When the gas-phase ion-pair formation e⁻ + Si(nPr)(OMe)2 → Si(nPr)(OMe)⁺ + OCH3⁻ + e⁻ is calculated with CCSD(T)//ωB97X-D3(BJ) (remark: not checked against measurements), the thermochemical reaction threshold ΔE(0 K) is 9.57 eV.